{"compound": "Mo3S4", "space_group": "R-3", "system": "r2SCAN structure", "method": "r²SCAN", "specific Sharvin conductance, (0001) plane [×10¹⁵ S/m²]": 0.223, "specific Sharvin conductance, (101̄0) plane [×10¹⁵ S/m²]": 0.204, "specific Sharvin conductance, (112̄0) plane [×10¹⁵ S/m²]": 0.205, "specific Sharvin conductance, (101̄1) plane [×10¹⁵ S/m²]": 0.211}
{"compound": "Li₂In", "space_group": "Cmcm", "system": "at the r2SCAN equilibrium geometry, lattice constants ordered c < a < b", "method": "r²SCAN with spin–orbit coupling", "specific Sharvin conductance, (001) plane [×10¹⁵ S/m²]": 0.548, "specific Sharvin conductance, (100) plane [×10¹⁵ S/m²]": 0.458, "specific Sharvin conductance, (010) plane [×10¹⁵ S/m²]": 0.337, "specific Sharvin conductance, (110) plane [×10¹⁵ S/m²]": 0.449, "specific Sharvin conductance, (101) plane [×10¹⁵ S/m²]": 0.494, "specific Sharvin conductance, (011) plane [×10¹⁵ S/m²]": 0.534}
{"compound": "Pd₅Cu₅B₂", "space_group": "F4̄3m", "system": "after r2SCAN structural relaxation", "method": "GGA-PBEsol", "specific Sharvin conductance, (001) plane [×10¹⁵ S/m²]": 0.320, "specific Sharvin conductance, (110) plane [×10¹⁵ S/m²]": 0.339, "specific Sharvin conductance, (111) plane [×10¹⁵ S/m²]": 0.341}
{"compound": "Sc₃RuC₄", "space_group": "Immm", "system": "crystal structure from r²SCAN, cell edges a, b, c in order of increasing length", "method": "GGA-PBEsol", "remark": "the lattice has imaginary phonons at 295 K in one or more functionals", "specific Sharvin conductance, (001) plane [×10¹⁵ S/m²]": 0.177, "specific Sharvin conductance, (100) plane [×10¹⁵ S/m²]": 0.393, "specific Sharvin conductance, (010) plane [×10¹⁵ S/m²]": 0.460, "specific Sharvin conductance, (110) plane [×10¹⁵ S/m²]": 0.384, "specific Sharvin conductance, (101) plane [×10¹⁵ S/m²]": 0.383, "specific Sharvin conductance, (011) plane [×10¹⁵ S/m²]": 0.440}
{"compound": "CdMo₆S₈", "space_group": "R3̄", "system": "after r2SCAN structural relaxation", "method": "r²SCAN with spin–orbit coupling", "specific Sharvin conductance, (0001) plane [×10¹⁵ S/m²]": 0.225, "specific Sharvin conductance, (101̄0) plane [×10¹⁵ S/m²]": 0.214, "specific Sharvin conductance, (112̄0) plane [×10¹⁵ S/m²]": 0.212, "specific Sharvin conductance, (101̄1) plane [×10¹⁵ S/m²]": 0.232}
{"compound": "shandite-type Rh₃Pb₂S₂", "system": "after r2SCAN structural relaxation", "method": "r²SCAN with spin–orbit coupling", "specific Sharvin conductance, (0001) plane [×10¹⁵ S/m²]": 0.314, "specific Sharvin conductance, (101̄0) plane [×10¹⁵ S/m²]": 0.345, "specific Sharvin conductance, (112̄0) plane [×10¹⁵ S/m²]": 0.344, "specific Sharvin conductance, (101̄1) plane [×10¹⁵ S/m²]": 0.347}
{"compound": "Heusler MgNi₂In", "space_group": "Fm3̄m", "system": "after r2SCAN structural relaxation", "method": "r²SCAN", "specific Sharvin conductance, (001) plane [×10¹⁵ S/m²]": 0.963, "specific Sharvin conductance, (110) plane [×10¹⁵ S/m²]": 0.987, "specific Sharvin conductance, (111) plane [×10¹⁵ S/m²]": 1.03}
{"compound": "BaMgGe", "space_group": "P4/nmm", "system": "r2SCAN structure", "method": "r²SCAN with spin–orbit coupling", "remark": "its Fermi surface is small, so slight doping could change this greatly", "specific Sharvin conductance, (001) plane [×10¹⁵ S/m²]": 0.0304, "specific Sharvin conductance, (100) plane [×10¹⁵ S/m²]": 0.0490, "specific Sharvin conductance, (110) plane [×10¹⁵ S/m²]": 0.0474, "specific Sharvin conductance, (101) plane [×10¹⁵ S/m²]": 0.0447, "specific Sharvin conductance, (111) plane [×10¹⁵ S/m²]": 0.0459}
{"compound": "B2 ScAl", "method": "TASK", "remark": "not checked against measurements", "specific Sharvin conductance, (001) plane [×10¹⁵ S/m²]": 0.350, "specific Sharvin conductance, (110) plane [×10¹⁵ S/m²]": 0.356, "specific Sharvin conductance, (111) plane [×10¹⁵ S/m²]": 0.351, "ballistic conductance per area, mean over all planes [×10¹⁵ S/m²]": 0.353}
{"compound": "TaGe2", "space_group": "P6222", "system": "r2SCAN structure", "method": "LAK", "specific Sharvin conductance, (0001) plane [×10¹⁵ S/m²]": 0.383, "specific Sharvin conductance, (101̄0) plane [×10¹⁵ S/m²]": 0.428, "specific Sharvin conductance, (112̄0) plane [×10¹⁵ S/m²]": 0.445, "specific Sharvin conductance, (101̄1) plane [×10¹⁵ S/m²]": 0.439}
{"compound": "YRh₃", "space_group": "P6₃/mmc", "system": "after r2SCAN structural relaxation", "method": "GGA-PBEsol", "specific Sharvin conductance, (0001) plane [×10¹⁵ S/m²]": 0.455, "specific Sharvin conductance, (101̄0) plane [×10¹⁵ S/m²]": 0.582, "specific Sharvin conductance, (112̄0) plane [×10¹⁵ S/m²]": 0.606, "specific Sharvin conductance, (101̄1) plane [×10¹⁵ S/m²]": 0.584}
{"compound": "W", "system": "after r2SCAN structural relaxation", "method": "GGA-PBEsol", "specific Sharvin conductance, (001) plane [×10¹⁵ S/m²]": 0.963, "specific Sharvin conductance, (110) plane [×10¹⁵ S/m²]": 0.884, "specific Sharvin conductance, (111) plane [×10¹⁵ S/m²]": 0.928}
{"compound": "SrAg₂Si₂", "space_group": "I4/mmm", "method": "TASK", "remark": "not checked against measurements", "specific Sharvin conductance, (001) plane [×10¹⁵ S/m²]": 0.544, "specific Sharvin conductance, (100) plane [×10¹⁵ S/m²]": 0.452, "specific Sharvin conductance, (110) plane [×10¹⁵ S/m²]": 0.450, "specific Sharvin conductance, (101) plane [×10¹⁵ S/m²]": 0.468, "specific Sharvin conductance, (111) plane [×10¹⁵ S/m²]": 0.455, "ballistic conductance per area, mean over all planes [×10¹⁵ S/m²]": 0.487}
{"compound": "Bi₂Nb₃S₆", "space_group": "P6₃/mcm", "system": "after r2SCAN structural relaxation", "method": "HSE06", "specific Sharvin conductance, (0001) plane [×10¹⁵ S/m²]": 0.125, "specific Sharvin conductance, (101̄0) plane [×10¹⁵ S/m²]": 0.239, "specific Sharvin conductance, (112̄0) plane [×10¹⁵ S/m²]": 0.240, "specific Sharvin conductance, (101̄1) plane [×10¹⁵ S/m²]": 0.240}
{"compound": "cubic ZrPt₃", "system": "after r2SCAN structural relaxation", "method": "r²SCAN with spin–orbit coupling", "specific Sharvin conductance, (001) plane [×10¹⁵ S/m²]": 0.0982, "specific Sharvin conductance, (110) plane [×10¹⁵ S/m²]": 0.109, "specific Sharvin conductance, (111) plane [×10¹⁵ S/m²]": 0.112}
{"compound": "Mg₂Ni₃P", "space_group": "R3̄m", "system": "after r2SCAN structural relaxation", "method": "GGA-PBEsol", "specific Sharvin conductance, (0001) plane [×10¹⁵ S/m²]": 1.01, "specific Sharvin conductance, (101̄0) plane [×10¹⁵ S/m²]": 0.551, "specific Sharvin conductance, (112̄0) plane [×10¹⁵ S/m²]": 0.542, "specific Sharvin conductance, (101̄1) plane [×10¹⁵ S/m²]": 0.601}
{"compound": "LuRuB₂", "space_group": "Pnma", "system": "r2SCAN-relaxed structure, b < a < c", "method": "HSE06", "specific Sharvin conductance, (111) plane [×10¹⁵ S/m²]": 0.296}
{"compound": "L21 Cu₂ZrAl", "system": "after r2SCAN structural relaxation", "method": "GGA-PBEsol", "specific Sharvin conductance, (001) plane [×10¹⁵ S/m²]": 0.574, "specific Sharvin conductance, (110) plane [×10¹⁵ S/m²]": 0.609, "specific Sharvin conductance, (111) plane [×10¹⁵ S/m²]": 0.646}
{"compound": "B2 AgCd", "system": "after r2SCAN structural relaxation", "method": "HSE06", "remark": "the lattice has imaginary phonons at 295 K in one or more functionals", "specific Sharvin conductance, (001) plane [×10¹⁵ S/m²]": 0.819, "specific Sharvin conductance, (110) plane [×10¹⁵ S/m²]": 0.797, "specific Sharvin conductance, (111) plane [×10¹⁵ S/m²]": 0.848}
{"compound": "YCu₂Si₂", "space_group": "I4/mmm", "system": "after r2SCAN structural relaxation", "method": "r²SCAN", "specific Sharvin conductance, (001) plane [×10¹⁵ S/m²]": 0.482, "specific Sharvin conductance, (100) plane [×10¹⁵ S/m²]": 0.459, "specific Sharvin conductance, (110) plane [×10¹⁵ S/m²]": 0.434, "specific Sharvin conductance, (101) plane [×10¹⁵ S/m²]": 0.466, "specific Sharvin conductance, (111) plane [×10¹⁵ S/m²]": 0.441}
{"compound": "Y3Rh2Si3", "space_group": "Cmcm", "system": "r2SCAN structure, axes a < b < c", "method": "r²SCAN with spin–orbit coupling", "specific Sharvin conductance, (001) plane [×10¹⁵ S/m²]": 0.183, "specific Sharvin conductance, (100) plane [×10¹⁵ S/m²]": 0.319, "specific Sharvin conductance, (010) plane [×10¹⁵ S/m²]": 0.227, "specific Sharvin conductance, (110) plane [×10¹⁵ S/m²]": 0.312, "specific Sharvin conductance, (101) plane [×10¹⁵ S/m²]": 0.316, "specific Sharvin conductance, (011) plane [×10¹⁵ S/m²]": 0.224}
{"compound": "TaRuB", "space_group": "Pmma", "system": "crystal structure from r²SCAN, cell edges b, c, a in order of increasing length", "method": "GGA-PBEsol", "specific Sharvin conductance, (001) plane [×10¹⁵ S/m²]": 0.211, "specific Sharvin conductance, (100) plane [×10¹⁵ S/m²]": 0.416, "specific Sharvin conductance, (010) plane [×10¹⁵ S/m²]": 0.897, "specific Sharvin conductance, (110) plane [×10¹⁵ S/m²]": 0.870, "specific Sharvin conductance, (101) plane [×10¹⁵ S/m²]": 0.289, "specific Sharvin conductance, (011) plane [×10¹⁵ S/m²]": 0.806}
{"compound": "TiCuGe", "space_group": "Pnma", "system": "r2SCAN-relaxed structure, b < a < c", "method": "GGA-PBEsol", "specific Sharvin conductance, (111) plane [×10¹⁵ S/m²]": 0.362}
{"compound": "D019 MoIr₃", "method": "r²SCAN", "remark": "not checked against measurements", "specific Sharvin conductance, (0001) plane [×10¹⁵ S/m²]": 0.775, "specific Sharvin conductance, (101̄0) plane [×10¹⁵ S/m²]": 0.764, "specific Sharvin conductance, (112̄0) plane [×10¹⁵ S/m²]": 0.759, "specific Sharvin conductance, (101̄1) plane [×10¹⁵ S/m²]": 0.859, "ballistic conductance per area, mean over all planes [×10¹⁵ S/m²]": 0.818}
{"compound": "full-Heusler LiIrGa₂", "system": "after r2SCAN structural relaxation", "method": "LAK", "specific Sharvin conductance, (001) plane [×10¹⁵ S/m²]": 0.892, "specific Sharvin conductance, (110) plane [×10¹⁵ S/m²]": 0.882, "specific Sharvin conductance, (111) plane [×10¹⁵ S/m²]": 0.886}
{"compound": "C54 TiSi₂", "system": "crystal structure from r²SCAN, cell edges a, b, c in order of increasing length", "method": "GGA-PBEsol", "specific Sharvin conductance, (111) plane [×10¹⁵ S/m²]": 0.640}
{"compound": "GeNb3S6", "space_group": "P63/mcm", "system": "r2SCAN structure", "method": "GGA-PBEsol", "specific Sharvin conductance, (0001) plane [×10¹⁵ S/m²]": 0.0715, "specific Sharvin conductance, (101̄0) plane [×10¹⁵ S/m²]": 0.269, "specific Sharvin conductance, (112̄0) plane [×10¹⁵ S/m²]": 0.269, "specific Sharvin conductance, (101̄1) plane [×10¹⁵ S/m²]": 0.254}
{"compound": "tetragonal Cr₂B", "system": "after r2SCAN structural relaxation", "method": "GGA-PBEsol", "remark": "the lattice has imaginary phonons at 295 K in one or more functionals", "specific Sharvin conductance, (001) plane [×10¹⁵ S/m²]": 1.22, "specific Sharvin conductance, (100) plane [×10¹⁵ S/m²]": 0.740, "specific Sharvin conductance, (110) plane [×10¹⁵ S/m²]": 0.775, "specific Sharvin conductance, (101) plane [×10¹⁵ S/m²]": 1.06, "specific Sharvin conductance, (111) plane [×10¹⁵ S/m²]": 0.996}
{"compound": "Ni₂In₃", "space_group": "P3̄m1", "method": "HSE06", "remark": "not checked against measurements", "specific Sharvin conductance, (0001) plane [×10¹⁵ S/m²]": 0.471, "specific Sharvin conductance, (101̄0) plane [×10¹⁵ S/m²]": 0.588, "specific Sharvin conductance, (112̄0) plane [×10¹⁵ S/m²]": 0.572, "specific Sharvin conductance, (101̄1) plane [×10¹⁵ S/m²]": 0.563, "ballistic conductance per area, mean over all planes [×10¹⁵ S/m²]": 0.552}
{"compound": "La2Ni2In", "space_group": "Pbam", "system": "r2SCAN structure, axes c < a < b", "method": "r²SCAN", "specific Sharvin conductance, (001) plane [×10¹⁵ S/m²]": 0.428, "specific Sharvin conductance, (100) plane [×10¹⁵ S/m²]": 0.260, "specific Sharvin conductance, (010) plane [×10¹⁵ S/m²]": 0.308, "specific Sharvin conductance, (110) plane [×10¹⁵ S/m²]": 0.277, "specific Sharvin conductance, (101) plane [×10¹⁵ S/m²]": 0.401, "specific Sharvin conductance, (011) plane [×10¹⁵ S/m²]": 0.427}
{"compound": "beta-MoB", "space_group": "Cmcm", "method": "r²SCAN", "remark": "not checked against measurements", "specific Sharvin conductance, (001) plane [×10¹⁵ S/m²]": 1.23, "specific Sharvin conductance, (100) plane [×10¹⁵ S/m²]": 0.906, "specific Sharvin conductance, (010) plane [×10¹⁵ S/m²]": 0.975, "specific Sharvin conductance, (110) plane [×10¹⁵ S/m²]": 0.925, "specific Sharvin conductance, (101) plane [×10¹⁵ S/m²]": 1.05, "specific Sharvin conductance, (011) plane [×10¹⁵ S/m²]": 1.19}
{"compound": "Hf₃Ir₅B₂", "space_group": "P4/mbm", "system": "after r2SCAN structural relaxation", "method": "r²SCAN", "specific Sharvin conductance, (001) plane [×10¹⁵ S/m²]": 0.914, "specific Sharvin conductance, (100) plane [×10¹⁵ S/m²]": 0.0742, "specific Sharvin conductance, (110) plane [×10¹⁵ S/m²]": 0.0724, "specific Sharvin conductance, (101) plane [×10¹⁵ S/m²]": 0.859, "specific Sharvin conductance, (111) plane [×10¹⁵ S/m²]": 0.812}